According to r²SCAN+U+rVV10, WCsCl4 (P4/mmm) has a calculated least direct gap of 2.62 eV. According to HSE, lithium aluminum tetrafluoride (Pnc2) has a calculated least direct gap of 10.09 eV, a density of 3.13 g/cm³ and an energy above competing phases of 32 meV/atom. According to r²SCAN, cupric sulfate (P4/n) has a calculated least direct gap of 1.73 eV. According to r²SCAN+rVV10, NaHSO4·H2O (Cc) has a calculated least direct gap of 6.26 eV. At the r²SCAN level, BaFeI4 (I-42m) shows a calculated least direct gap of 0.90 eV. At the r²SCANh level, ZrLaN2Cl (P3m1) shows a calculated least direct gap of 2.90 eV, a density of 5.20 g/cm³ and an energy above competing phases of 130 meV/atom. According to r²SCAN0, CsSiBO4 (Pnma) has a calculated least direct gap of 8.08 eV and a density of 4.20 g/cm³. At the r²SCAN+U level, MoVFeO7 (P-1) shows a calculated least direct gap of 2.72 eV. At the HSE level, ZnCs2Si2P4 (C222) shows a calculated least direct gap of 0.87 eV. According to r²SCAN+U, PdNiFr2F6 (P4/mmm) has a calculated least direct gap of 2.01 eV. At the r²SCAN level, BeSmHS2 (P63mc) (remark: 4f levels left out) shows a calculated least direct gap of 3.13 eV. At the HSE level, trisodium orthovanadate (I-42m) shows a calculated least direct gap of 5.76 eV. At the r²SCAN level, SrZr2SnS6 (Pmn21) shows a calculated least direct gap of 1.29 eV. According to HSE, ZrBeN2 (P21/c) has a calculated least direct gap of 3.18 eV. At the HSE level, RbCH4(HF2) (Imm2) shows a calculated least direct gap of 8.59 eV. At the r²SCAN+rVV10 level, RuCrMg2O6 (P-31c) shows a calculated least direct gap of 0.54 eV. According to r²SCANh, ordered Ba0.5Sr0.5S (R-3m) has a calculated least direct gap of 3.56 eV, a density of 3.97 g/cm³ and an energy above competing phases of 14 meV/atom. According to r²SCANh, Ba2DyNbO6 (Fm-3m) (remark: 4f levels left out) has a calculated least direct gap of 4.37 eV. At the HSE level, BaHfF6 (P21212) shows a calculated least direct gap of 6.96 eV. At the HSE level, TiZnLi2O4 (P4/nmm) shows a calculated least direct gap of 3.96 eV. According to HSE, Mg(N3)2 (I41/amd) has a calculated least direct gap of 5.74 eV. According to r²SCAN, CrMnLi2O4 (C2/c) has a calculated least direct gap of 1.47 eV. According to HSE, lutetium hydride oxide (F-43m) has a calculated least direct gap of 5.61 eV. At the HSE level, YSeCl (Pnma) shows a calculated least direct gap of 2.07 eV.